When tetragonal Au2AgSn3In2 (No. 115) is calculated with optB88-vdW, the density of states within about 0.2 eV of the Fermi level is 0.420 states/eV per atom.